Computed values

## B atom in an interstitial site at the Σ5 (310) symmetric tilt grain boundary with tilt axis [001] in fluorite CoSi$_2$, solute coverage of one atom per 0.89 nm²
RPBE results
remark: not checked against measurements; the host has moments that may be an artifact; the fracture surfaces are metastable
solute-induced change in the work of separation per solute atom in the Rice-Wang model, lowest-energy site on either fracture surface (negative = embrittling): -0.14 eV

## S at the coincidence boundary between Rh (111) and TiN (001), 1 solute per 1.00 nm², 16:11 surface unit cell match, twist angle 4.3°, TiN strain 2.4% and -0.8%
PBEsol results
remark: the same calculation in r2SCAN missed its lab check; an idealized interface, with no sites tried inside the TiN
solute-induced change in the work of separation per solute atom in the Rice-Wang model, solute on the Rh side after fracture (negative = embrittling): -2.09 eV

## H at the coincidence interface of Ir(111) with β-Si3N4(0001), one solute atom per 1.60 nm², matched at 25:3 surface cells, rotated by 30°, Si3N4 strained by 3.2% and 3.2%
PBEsol results
remark: the same calculation in r2SCAN missed its lab check; an idealized interface, with no sites tried inside the Si3N4; includes a transfer of charge that parted faces wouldn't have
ΔW$_{sep}$ per solute atom (Rice-Wang), solute on the Si$_3$N$_4$ fracture surface, negative for embrittlement: -0.51 eV

## N at the Σ5 (001) twist boundary in face-centred cubic Cu, solute coverage of one atom per 0.64 nm²
r2SCAN results
remark: only its sign was checked against measurements
solute-induced change in the work of separation per solute atom in the Rice-Wang model, lowest-energy site on either fracture surface (negative = embrittling): -0.99 eV
solute-induced change in work of separation, with the solute at its most stable site on either fracture surface: -0.25 J/m2

## nitrogen at the coincidence interface joining Ru(0001) to β-Si$_3$N$_4$(0001), 1 solute per 1.58 nm², 25:3 surface unit cell match, twist angle 30°, Si$_3$N$_4$ strain 2.6% and 2.6%
r2SCAN results
remark: this method missed its lab check; an idealized interface, with no sites tried inside the Si3N4; may not be fully relaxed
solute-induced change in the work of separation per solute atom in the Rice-Wang model, solute on the Ru side after fracture (negative = embrittling): -0.69 eV
work of separation with solute minus that without, per area (solute on the Ru side of the fracture): -0.07 J/m2

## interstitial H at a Σ11 (113)[1$\bar{1}$0] symmetric tilt grain boundary in C1-structured NiSi$_2$, solute coverage of one atom per 0.72 nm²
r2SCAN results
remark: not checked against measurements
Rice-Wang ΔW$_{sep}$ per solute, no solute migration to a better surface site after cleavage (< 0 embrittling): -0.37 eV
W$_{sep}$(segregated) − W$_{sep}$(clean), as-cleaved solute position: -0.08 J/m2
segregation energy to the free surface from an interstitial site in bulk NiSi$_2$, solute left where cleavage leaves it (negative if bound): -1.59 eV

## Al at the Ta-terminated Cu(111)/B1-TaN(111) coincidence interface, 1 solute per 0.72 nm², 13:9 surface unit cell match, twist angle 13.9°, TaN strain -2.3% and -2.3%
RPBE results
remark: the same calculation in r2SCAN missed its lab check; an idealized interface, with no sites tried inside the TaN; the partner has distorted; the conductor would break within itself first
solute-induced change in the work of separation per solute atom in the Rice-Wang model, solute on the Cu side after fracture (negative = embrittling): 0.11 eV

## S at the coincidence-site interface formed by joining Mo(110) to Ru(0001), one impurity atom per 1.05 nm², near-coincidence match of 15:16 surface cells, in-plane rotation 24.7°, misfit accommodated by straining the ruthenium 3% and 0.9%
r2SCAN results
remark: this method missed its lab check; an idealized interface, with no sites tried inside the Ru
solute-induced change in the work of separation per solute atom in the Rice-Wang model, solute on the Mo side after fracture (negative = embrittling): -3.22 eV
work of separation with solute minus that without, per area (solute on the Mo side of the fracture): -0.49 J/m2

## S substituting for Mo at the coincidence interface of tetragonal MoSi2(110) with Ti-terminated TiN(111), one solute atom per 0.71 nm², matched at 4:9 surface cells, rotated by 0.1°, TiN strained by 0.9% and 0.6%
r2SCAN results
remark: this method missed its lab check; an idealized interface, with no sites tried inside the TiN; the conductor would break within itself first
ΔW$_{sep}$ per solute atom (Rice-Wang), solute on the TiN fracture surface, negative for embrittlement: -4.21 eV
change in interfacial work of separation ΔW$_{sep}$ per area, solute on the TiN side after fracture: -0.95 J/m2

## O at the (11-23)[1-100] symmetric tilt grain boundary in hcp Ru, one solute atom per 0.83 nm²
r2SCAN results
remark: only its sign was checked against measurements; the host has moments that may be an artifact
solute-induced change in the work of separation per solute atom in the Rice-Wang model, lowest-energy site on either fracture surface (negative = embrittling): -2.55 eV
solute-induced change in work of separation, with the solute at its most stable site on either fracture surface: -0.49 J/m2

## IrAl (CsCl prototype), Σ5 (310)[001] symmetric tilt GB, Cl on Al site, solute coverage of one atom per 0.85 nm²
RPBE results
remark: not checked against measurements
Rice-Wang ΔW$_{sep}$ per solute, no solute migration to a better surface site after cleavage (< 0 embrittling): -3.13 eV

## P substituting for W at the coincidence interface of tetragonal WSi2(110) with Si-terminated 3C-SiC(111), 1 solute per 0.71 nm², 4:9 surface unit cell match, twist angle 0.2°, SiC strain -1.7% and -2.5%
r2SCAN results
remark: this method missed its lab check; an idealized interface, with no sites tried inside the SiC; includes a transfer of charge that parted faces wouldn't have
ΔW$_{sep}$ per solute atom (Rice-Wang), solute on the SiC fracture surface, negative for embrittlement: -3.37 eV
change in interfacial work of separation ΔW$_{sep}$ per area, solute on the SiC side after fracture: -0.76 J/m2

## O solute at the Σ9(114)[1$\bar{1}$0] STGB in bcc Mo, solute coverage of one atom per 0.84 nm²
RPBE results
remark: only its sign in r2SCAN was checked against measurements
solute-induced change in the work of separation per solute atom in the Rice-Wang model, lowest-energy site on either fracture surface (negative = embrittling): -1.81 eV

## P substituting for Co at the coincidence interface of Si-terminated CoSi2(111) with Si-terminated 3C-SiC(111), one solute atom per 1.10 nm², matched at 9:13 surface cells, rotated by 13.9°, SiC strained by 1.5% and 1.5%
PBEsol results
remark: the same calculation in r2SCAN missed its lab check; an idealized interface, with no sites tried inside the SiC
ΔW$_{sep}$ per solute atom (Rice-Wang), solute on the CoSi$_2$ fracture surface, negative for embrittlement: -1.37 eV

## P substituting for Ru at the metastable form of the coincidence interface of RuAl(110) with O-terminated α-quartz SiO2(0001), 1 solute per 1.26 nm², 10:6 surface unit cell match, twist angle 0°, SiO$_2$ strain 1.1% and -1%
RPBE results
remark: the same calculation in r2SCAN missed its lab check; an idealized interface, with no sites tried inside the SiO2; the partner has distorted; the clean interface may be only metastable; the host has moments that may be an artifact; the interface was relaxed in a higher electronic state; the conductor would break within itself first; the fracture surfaces are metastable; the bare oxygen-rich face may have a lower form
ΔW$_{sep}$ per solute atom (Rice-Wang), solute on the RuAl fracture surface, negative for embrittlement: 0.02 eV

## Cl substituting for Si at the coincidence interface of Si-terminated CoSi2(111) with bcc Ta(110), one impurity atom per 1.22 nm², near-coincidence match of 5:8 surface cells, in-plane rotation 24.7°, misfit accommodated by straining the tantalum 0.5% and -1.5%
PBEsol results
remark: the same calculation in r2SCAN missed its lab check; an idealized interface, with no sites tried inside the Ta; the conductor would break within itself first
ΔW$_{sep}$ per solute atom (Rice-Wang), solute on the CoSi$_2$ fracture surface, negative for embrittlement: -2.24 eV

## cobalt atom replacing aluminum at the Σ3 [1$\bar{1}$0](112) symmetric tilt grain boundary in NiAl of CsCl type, solute coverage of one atom per 0.80 nm²
RPBE results
remark: not checked against measurements
solute-induced change in the work of separation per solute atom in the Rice-Wang model, lowest-energy site on either fracture surface (negative = embrittling): 0.29 eV

## Bi at the coincidence-site interface formed by joining Cu(111) to Ru(0001), one impurity atom per 0.72 nm², near-coincidence match of 13:12 surface cells, in-plane rotation 16.1°, misfit accommodated by straining the ruthenium -2.7% and -2.7%
RPBE results
remark: the same calculation in r2SCAN missed its lab check; an idealized interface, with no sites tried inside the Ru; the conductor would break within itself first
solute-induced change in the work of separation per solute atom in the Rice-Wang model, solute on the Ru side after fracture (negative = embrittling): -2.49 eV

## P impurity at the Σ7 (321)[$\bar{1}$11] symmetric tilt grain boundary of face-centered cubic Rh, solute coverage of one atom per 0.81 nm²
RPBE results
remark: only its sign in r2SCAN was checked against measurements
solute-induced change in the work of separation per solute atom in the Rice-Wang model, lowest-energy site on either fracture surface (negative = embrittling): -0.72 eV

## Mn at the Rh(111)/α-quartz SiO$_2$(0001) coincidence interface with O-terminated SiO$_2$, 1 solute per 0.81 nm², 13:4 surface unit cell match, twist angle 13.9°, SiO$_2$ strain -1.5% and -1.5%
RPBE results
remark: the same calculation in r2SCAN missed its lab check; an idealized interface, with no sites tried inside the SiO2; the fracture surfaces are metastable; the bare oxygen-rich face may have a lower form
solute-induced change in the work of separation per solute atom in the Rice-Wang model, solute on the Rh side after fracture (negative = embrittling): 0.40 eV

## hydrogen at the [1$\bar{1}$0] tilt Σ11 (113) symmetric coincidence-site-lattice grain boundary in FCC Ir, solute coverage of one atom per 0.86 nm²
r2SCAN results
remark: only its sign was checked against measurements
Rice-Wang ΔW$_{sep}$ per solute, no solute migration to a better surface site after cleavage (< 0 embrittling): -1.33 eV
W$_{sep}$(segregated) − W$_{sep}$(clean), as-cleaved solute position: -0.25 J/m2

## P at the coincidence interface of Mo(110) with β-Si3N4(0001), one solute atom per 1.05 nm², matched at 15:2 surface cells, rotated by 19.5°, Si3N4 strained by 3.6% and 1.5%
r2SCAN results
remark: this method missed its lab check; an idealized interface, with no sites tried inside the Si3N4; the fracture surfaces are metastable; includes a transfer of charge that parted faces wouldn't have
ΔW$_{sep}$ per solute atom (Rice-Wang), solute on the Si$_3$N$_4$ fracture surface, negative for embrittlement: 0.55 eV
change in interfacial work of separation ΔW$_{sep}$ per area, solute on the Si$_3$N$_4$ side after fracture: 0.08 J/m2

## Cu segregated to the coincidence interface between Ru(0001) and N-terminated wurtzite AlN(000$\bar{1}$), 1 solute per 0.76 nm², 4:3 surface unit cell match, twist angle 30°, AlN strain 0.5% and 0.5%
RPBE results
remark: the same calculation in r2SCAN missed its lab check; an idealized interface, with no sites tried inside the AlN; includes a transfer of charge that parted faces wouldn't have
ΔW$_{sep}$ per solute atom (Rice-Wang), solute on the AlN fracture surface, negative for embrittlement: -0.54 eV

## Si dopant at the coincident-lattice interphase boundary between Rh(111) and body-centred cubic Ta(110), one impurity atom per 0.75 nm², near-coincidence match of 6:5 surface cells, in-plane rotation 19.5°, misfit accommodated by straining the tantalum -0.4% and -2.4%
RPBE results
remark: the same calculation in r2SCAN missed its lab check; an idealized interface, with no sites tried inside the Ta; the conductor would break within itself first
solute-induced change in the work of separation per solute atom in the Rice-Wang model, solute on the Ta side after fracture (negative = embrittling): 0.76 eV